Computed values

DFT-r2SCAN gives InRhCa4 (C2/c) a CIELAB lightness of 79, a CIELAB a* (+ red, − green) of 1, a b* coordinate in CIELAB colour space of 8 and a metric chroma C*_ab of 8.